Cl1 Hg1 O4 Tc1 [C2/m] | r²SCAN+rVV10 | per-atom electron population of the occupied Cl(3p) states: 5.5 | barycentre of the filled part of the Cl 3p band referenced to the valence band edge Ev: -1.16 eV
O2 Zn1 [Pa-3] | r2SCAN meta-GGA | absolute value of eQV_zz/h at the oxygen nucleus: 17.7 MHz | frequency of the uppermost O NQR line: 5.31 MHz
Cs1 Mo1 O7 P2 [P21/c] | r²SCAN+U | D_calc: 4.00 g/cm^3
Nb2Si [Pnma] | r2SCAN meta-GGA | volume: 16.5 Å³ per atom
C8H15N3O3S [P-1] | r²SCAN+rVV10 | average Bader volume per C atom: 8.7 Å^3 | average Bader volume per H atom: 5.8 Å^3 | average Bader volume per O atom: 15.6 Å^3 | average Bader volume per N atom: 11.4 Å^3 | average Bader volume per S atom: 25.0 Å^3
Ag1 Cl5 Na1 Pu1 [C2/c] | r²SCAN+rVV10 | distance to the convex hull: 94 meV atom⁻¹ | atomization energy per atom: 3.69 eV atom⁻¹ | D_calc: 4.15 g/cm^3 | energy of formation including the spin-orbit interaction: -1.853 eV atom⁻¹
Mg3Ni4Ga [I4/mmm] | r2SCAN meta-GGA | spectral reflectance R(λ) at 450 nm: 42 % | spectral reflectance R(λ) at 550 nm: 51 % | spectral reflectance R(λ) at 633 nm: 59 % | spectral reflectance R(λ) at 650 nm: 60 %
CaZn11 [I41/amd] | r2SCAN meta-GGA | CIELAB lightness L*: 89 | redness (a*): -2 | yellowness (b*): 0.00 | chroma in the CIE L*a*b* colour space: 2
K3Pd3P2 [R-3m] | r2SCAN meta-GGA | phosphorus electric field gradient (Vzz): -2.61 ×10²¹ V/m² | asymmetry parameter of the electric field gradient at P: 0.00
CaAu2Sb [Pmmm] | r2SCAN meta-GGA | N(EF) with SOC: 0.21 per eV per atom
As1 Au2 Ba1 Se4 [I222] | r²SCAN+rVV10 | elastic modulus c44: 0.7 GPa | elastic modulus c55: 10.4 GPa | elastic modulus c66: 14.2 GPa
B2 Co1 Li3 O6 [P-1] | HSE06 hybrid DFT | maximum magnitude of the atomic-sphere moment μ(Co): 2.93 μ_B | maximum magnitude of the atomic-sphere moment μ(O): 0.14 μ_B